First-principles data

tetragonal Ti2CuNi3Al2 (space group P-4m2)
functional: MACE-MPA-0 (machine-learned potential)
remark: without LO-TO splitting
highest phonon wavenumber at q = 0 (without LO–TO splitting): 299 cm⁻¹

trigonal Tl6AsPO8 (space group P3)
functional: MACE-MPA-0 (machine-learned potential)
incompressibility: 8 GPa